First-principles data

Formula; Case; Functional; Remark; Result
reaction MoCp(CO)* → Mo(Cp)* + CO* on Mo(111); -; RPBE//rev-vdW-DF2; the top lies below the separated reactants or products; activation barrier relative to the adsorbed reactant -0.17 eV
decomposition of surface-bound CH3NCH to surface-bound CH3NC and hydrogen adatom on Ru(0001); -; rev-vdW-DF2; this method missed its lab check; activation barrier relative to the adsorbed reactant 0.75 eV
decomposition of surface-bound SiH2F2 to surface-bound SiH2F and fluorine adatom on Ir(211); -; r2SCAN+rVV10//rev-vdW-DF2; "the same calculation in rev-vdW-DF2 missed its lab check; it probably has a faster way to split"; "activation barrier relative to the adsorbed reactant 0.55 eV; transition-state energy relative to the gas-phase reactant 0.10 eV"
formation of 2 O* from surface-bound O2 on the (111) facet of Rh with an adlayer of 1.9 acetylacetonate ligands per nm²; 1.57 nm² cell, acac: acetylacetonate; r2SCAN+rVV10//rev-vdW-DF2; "the same calculation in rev-vdW-DF2 missed its lab check on clean surfaces' barriers; the slab's lower magnetic state isn't used"; "activation barrier relative to the adsorbed reactant 0.17 eV; reverse barrier referenced to the products adsorbed separately 2.88 eV"